{"formula": "Y3Ag2In intermetallic", "sg": "P4/mmm", "case": "(110) facet, 7.6 Å thick film", "xc": "PBEsol", "surface energy [J/m2]": 1.1}
{"formula": "Ti5Sn intermetallic", "sg": "Cmmm", "case": "(100) facet, 4.0 Å thick film", "xc": "PBEsol", "surface energy [J/m2]": 1.8}
{"formula": "ordered Mg0.5Zn0.5Hf2", "sg": "P4/mmm", "case": "(110) facet, 8.9 Å thick film", "xc": "HSEsol", "remark": "doubtful: it includes the strain energy of another functional's geometry", "surface energy [J/m2]": 2.0}
{"formula": "bismuth arsenide (BiAs3)", "sg": "R-3m", "case": "(0001) facet, 7.3 Å thick film", "xc": "PET-OMAD-S (machine-learned potential)", "surface energy [J/m2]": 0.2}
{"formula": "Ca2RhAl3", "sg": "P63/mmc", "case": "(10-10) surface, 4.8 Å film", "xc": "r2SCAN", "surface energy [J/m2]": 1.0}
{"formula": "Zn2PAt", "sg": "I-42d", "case": "(110) surface, 6.3 Å film", "xc": "mBEEF", "remark": "doubtful: it includes the strain energy of another functional's geometry", "surface energy [J/m2]": 0.4}
{"formula": "N2 Sb1 U2", "sg": "I4/mmm", "case": "(100) facet, 5.7 Å thick film", "xc": "PBEsol+D3(BJ)-ATM", "surface energy [J/m2]": 2.2}
{"formula": "uranium boride (UB12)", "sg": "Fm-3m", "case": "(001) facet, 3.7 Å thick film", "xc": "r2SCAN+rVV10", "surface energy [J/m2]": 4.2}
{"formula": "B19 MoPt", "case": "(110) facet, 4.6 Å thick film", "xc": "MACE-MPA-0 (machine-learned potential)", "surface energy [J/m2]": 2.4}
{"formula": "MgZr2Au3 intermetallic", "sg": "P4/mmm", "case": "(101) facet, 11.9 Å thick film", "xc": "SevenNet-0 (machine-learned potential)", "surface energy [J/m2]": 1.2}
{"formula": "MgLa2Co2 intermetallic", "sg": "C2/m", "case": "(100) facet, 8.7 Å thick film", "xc": "r2SCAN", "surface energy [J/m2]": 0.9}
{"formula": "TiV2Ir intermetallic", "sg": "Ama2", "case": "(110) facet, 5.9 Å thick film", "xc": "HSE06", "remark": "doubtful: it includes the strain energy of another functional's geometry", "surface energy [J/m2]": 3.2}
{"formula": "B1 K3 P2", "sg": "C2/c", "case": "(110) facet, 12.3 Å thick film", "xc": "PBEsol", "surface energy [J/m2]": 0.3}
{"formula": "Ca2ZrO4", "sg": "Pbam", "case": "(100) surface, 8.5 Å film", "xc": "PBEsol", "surface energy [J/m2]": 1.4}
{"formula": "dysprosium copper silicide (DyCu2Si2)", "sg": "I4/mmm", "case": "(100) facet, 5.9 Å thick film", "xc": "SevenNet-l3i5 (machine-learned potential)", "surface energy [J/m2]": 1.5}
{"formula": "rubidium zinc phosphide (RbZnP)", "sg": "P63/mmc", "case": "(11-20) facet, 6.1 Å thick film", "xc": "LDA", "remark": "doubtful: it includes the strain energy of another functional's geometry", "surface energy [J/m2]": 0.7}
{"formula": "NbCo2 intermetallic", "sg": "P63/mmc", "case": "(10-10) facet, 12.2 Å thick film", "xc": "PET-OMat-S (machine-learned potential)", "surface energy [J/m2]": 2.5}
{"formula": "SrZn2 intermetallic", "sg": "P63/mmc", "case": "(10-10) facet, 5.0 Å thick film", "xc": "HSE06", "remark": "doubtful: it includes the strain energy of another functional's geometry", "surface energy [J/m2]": 0.5}
{"formula": "As1 Ba2 N1 Zn1", "sg": "P21/m", "case": "(010) facet, 4.1 Å thick film", "xc": "PET-MAD-S 1.6 (machine-learned potential)", "surface energy [J/m2]": 0.5}
{"formula": "V4Rh intermetallic", "sg": "C2/m", "case": "(010) facet, 8.3 Å thick film", "xc": "r2SCAN-L", "remark": "doubtful: it includes the strain energy of another functional's geometry", "surface energy [J/m2]": 2.6}
{"formula": "C2 Sn2 Ta3 Ti1", "sg": "P3m1", "case": "(11-20) facet, 6.4 Å thick film", "xc": "r2SCAN", "surface energy [J/m2]": 2.1}
{"formula": "zirconium titanium germanide (Zr2TiGe2)", "sg": "P4/mbm", "case": "(101) facet, 11.6 Å thick film", "xc": "HSE06", "remark": "doubtful: it includes the strain energy of another functional's geometry", "surface energy [J/m2]": 2.2}
{"formula": "ordered Ta0.875Nb0.125", "sg": "I4/mmm", "case": "(100) facet, 9.3 Å thick film", "xc": "HSE06", "remark": "doubtful: it includes the strain energy of another functional's geometry", "surface energy [J/m2]": 2.6}
{"formula": "C1 Ge2 La2 Mn2", "sg": "C2/m", "case": "(010) facet, 8.2 Å thick film", "xc": "PBEsol", "surface energy [J/m2]": 1.7}